Computed values

Cd2SSe in R3m was studied in DFT (LDA), where its G$_H$ equals 17.11 GPa, its VRH Young's modulus equals 47.04 GPa, its C$_{11}$ equals 90.96 GPa, its C$_{12}$ equals 50.48 GPa and its C$_{13}$ equals 45.59 GPa.
Cu$_5$Na$_3$O$_4$ in Cm, No. 8 (-2.4% biaxial strain in the (001) plane, other dimensions held) was studied in HSEsol, where its calculated smallest direct gap equals 2.303 eV.